{"formula": "titanium tin fluoride TiSnF₈", "sg": "Cmmm, no. 65", "case": "isolated sheet, 1 layer", "xc": "PBE+D3(BJ)", "average nearest-neighbor distance ⟨d_NN⟩ [angstrom]": 1.889, "thickness excluding van der Waals radii [angstrom]": 3.796, "unit-cell parameter a [angstrom]": 5.709}
{"formula": "intermetallic Pt₃Au", "sg": "Pm-3m, no. 221", "case": "(111) slab, 9.3 Å film", "xc": "DFT-PBE", "E_surf [J/m^2]": 1.20}
{"formula": "chalcopyrite ZnSiAs2", "sg": "I-42d", "case": "(110) surface, 4.0 Å film", "xc": "DFT-PBEsol", "average nearest-neighbor distance ⟨d_NN⟩ [angstrom]": 2.316, "vertical distance between the film's topmost and bottommost nuclei [angstrom]": 2.932, "smallest interatomic separation [angstrom]": 2.285}
{"formula": "SnSi₄C₅", "sg": "P3m1, no. 156", "case": "Sn-site Bi, 1 in 4", "xc": "hybrid DFT (HSE06)", "remark": "doubtful", "calculated widest gap in the density of states around E_F [eV]": 0.814}